- hafnium germanate (HfGeO4) in No. 115: GW (G0W0@PBE) calculated smallest direct gap 2.498 eV